Computed values

r²SCAN on HSE06 geometries run on wurtzite GaN [#186], Mn-Sn pair (Mn_Ga–Sn_Ga), charge 0, spin 5/2, about C1 symmetry, nucleus: Ga with 4 N at 1.90 to 1.98 Å, 3.23 Å from the atom with the most spin, the lower in isotropic coupling's size of 2 such finished: quadrupole coupling eQVzz/h of ⁶⁹Ga = 15.4 MHz, net spin on the atom (in its Voronoi cell) = 0.010 electrons
DD-PBE0 on HSE06 geometries run on β-Ga2O3 [#12], Li-vacancy pair (Li_Ga–V_O), charge +2, spin 1, on the Ga site with 4 O at a mean 1.84 Å and the O site with 3 Ga at a mean 1.91 Å, about Cs symmetry, nucleus: Ga with 4 O at 1.82 to 1.86 Å, 3.3 Å from the atom with the most spin finished: quadrupole coupling eQVzz/h of ⁶⁹Ga = -19.8 MHz, net spin on the atom (in its Voronoi cell) = -0.004 electrons